Q: What does LDA give for Sr2ScBiO6 in P4/mmm (remark: doubtful: it includes the strain energy of another functional's geometry)?
A: The E_f is -2.8 eV/atom.